According to HSE06 with spin-orbit coupling where it matters, at 300 K, Cu2ZnSiTe2Se2 [C2] has a density-of-states mass of the holes in HSE06 of 0.51 mₑ.
According to r2SCAN+rVV10, Mg<sub>2</sub>SnSiAs<sub>4</sub> [I-4] has a bulk modulus of 61 GPa.
At the r²SCAN level, a (221)-oriented HfZr<sub>2</sub>N surface [C222<sub>1</sub>] shows a surface energy of 2.19 J/m².
According to r2SCAN+rVV10, CrTiN<sub>2</sub> [R-3m] has a volume of 9.1 Å³ per atom.
According to r2SCAN, against HSE06's band edges, W incorporated on the Ag sublattice (W<sub>Ag</sub>) in chalcopyrite AgInS<sub>2</sub> [I-42d] has a defect's deepest level, from the nearer band edge of 0.52 eV, a peak of the defect's emission of 0.81 eV and a defect's classical barrier to capture of 1.21 eV.
According to GGA-PBEsol, LuOs<sub>3</sub>B<sub>2</sub> [P6/mmm] has a density of 16.40 g/cm³, an energy above competing phases of 115 meV/atom and a states at Fermi level of 0.44 per eV per atom.
At the r2SCAN+rVV10 level, a (110)-oriented chalcopyrite CuGaS<sub>2</sub> surface (against: ZnS) shows a semilocal ionisation energy of 5.38 eV and a semilocal electron affinity of 3.97 eV.
According to the study of a defect (r2SCAN, along one configuration coordinate), Pb on Ca's site in CaZnOS [P63mc] has a width of the defect's emission band at half its height, at 300 K of 0.47 eV and a defect's Huang-Rhys factor of 10.8.